Within r²SCAN+D4, the Nb$_2$TeBr$_3$(001) surface (C2/m) is found to have a surface energy γ of 0.10 J/m^2. Within DFT (r2SCAN), the Ca$_{10}$(CO$_3$)(PO$_4$)$_6$(101) surface (P1) is found to have a surface energy γ of 0.88 J/m^2. Within DFT (r2SCAN), the SnSi$_2$O$_6$(111) surface (C2/c) is found to have a surface energy γ of 1.28 J/m^2. The (10-4) surface of AcRhSi3 (C2/m) was studied in DFT (r2SCAN), where its surface energy γ equals 1.13 J/m^2. Within DFT (r2SCAN), the Ta$_7$C$_6$(001) surface (I4/mmm) is found to have a surface energy γ of 1.84 J/m^2. The (12-32) surface of Sc2Fe3Co (R-3m) was studied in DFT (r2SCAN), where its surface energy γ equals 2.28 J/m^2. Within DFT (r2SCAN), the ordered Ta$_{0.5}$Nb$_{0.5}$(201) surface (P4$_2$/mmc) is found to have a surface energy γ of 2.40 J/m^2. The (100) surface of HfZrO4 (Cmmm) was studied in DFT (r2SCAN), where its surface energy γ equals 1.18 J/m^2. the La$_2$TiN$_3$(10$\bar{1}$) surface (C2/c) was studied in DFT (r2SCAN), where its surface energy γ equals 1.03 J/m^2. the Cu$_2$RhSiTe$_4$(102) surface (I$\bar{4}$2m) was studied in DFT (r2SCAN), where its surface energy γ equals 0.14 J/m^2. Within DFT (r2SCAN), the (0001) surface of Ti2TcFe (R-3m) is found to have a surface energy γ of 2.63 J/m^2. the Zn$_{24}$Cr$_7$UN$_{32}$(010) surface (Cm) (no spin) was studied in DFT (r2SCAN), where its surface energy γ equals 2.16 J/m^2. The (201) surface of RhCuAs (Pnma) was studied in DFT (r2SCAN), where its surface energy γ equals 0.95 J/m^2. the LuHfN$_2$(10$\bar{1}$7) surface (R$\bar{3}$m) was studied in DFT (PBEsol), where its surface energy γ equals 2.08 J/m^2. Within DFT (PBEsol), the (111) surface of Al5Mo7N14 (Cmcm) is found to have a surface energy γ of 2.75 J/m^2. The (012) surface of CsAuTe (Pmma) was studied in DFT (r2SCAN), where its surface energy γ equals 0.18 J/m^2. Within DFT (r2SCAN), the LiTa$_5$Os$_4$(110) surface (C2/m) is found to have a surface energy γ of 2.52 J/m^2. the Ti$_3$Os$_4$Ge(321) surface (Im$\bar{3}$m) was studied in DFT (PBEsol), where its surface energy γ equals 3.09 J/m^2. Within DFT (r2SCAN), the Nd$_2$Ni$_2$In(110) surface (I4$_1$/amd) (no spin) is found to have a surface energy γ of 1.08 J/m^2. Within DFT (r2SCAN), the (02-21) surface of Ti4Fe3Co (R-3m) is found to have a surface energy γ of 2.64 J/m^2. the Hg$_2$HfSe$_2$(0001) surface (P$\bar{3}$m1) was studied in r²SCAN+rVV10, where its surface energy γ equals 0.21 J/m^2. the In$_{34}$WN$_{36}$(01$\bar{1}$1) surface (P3) was studied in DFT (r2SCAN) (remark: may be polar), where its surface energy γ equals 1.66 J/m^2. the RaHgTe$_2$(001) surface (I4/mcm) was studied in r²SCAN+rVV10, where its surface energy γ equals 0.40 J/m^2. Within DFT (r2SCAN), the LaAl$_3$Te$_6$(110) surface (I422) is found to have a surface energy γ of 0.31 J/m^2. The (210) surface of HfO$_2$ (hafnium oxide) (Pca2$_1$) was studied in DFT (r2SCAN), where its surface energy γ equals 1.57 J/m^2. the YNb$_4$S$_8$(0001) surface (P6$_3$/mmc) was studied in DFT (r2SCAN), where its surface energy γ equals 0.81 J/m^2. the Th$_5$Si$_4$(21$\bar{3}$1) surface (P6/mmm) was studied in DFT (r2SCAN), where its surface energy γ equals 1.33 J/m^2. the Mg$_2$RhN$_2$(110) surface (I4/mmm) was studied in DFT (r2SCAN), where its surface energy γ equals 0.98 J/m^2. Within r²SCAN+rVV10, the SrNb$_2$Se$_4$(11$\bar{1}$) surface (P2$_1$/m) is found to have a surface energy γ of 0.77 J/m^2. Within DFT (r2SCAN), the Mn$_5$FeCo$_6$(010) surface (Cmmm) is found to have a surface energy γ of 2.41 J/m^2. the MgZn$_2$TeSe$_2$(310) surface (Cmc2$_1$) was studied in r²SCAN+rVV10, where its surface energy γ equals 0.48 J/m^2. Within DFT (PBEsol), the (011) surface of ReFeB4 (Pmma) is found to have a surface energy γ of 3.19 J/m^2.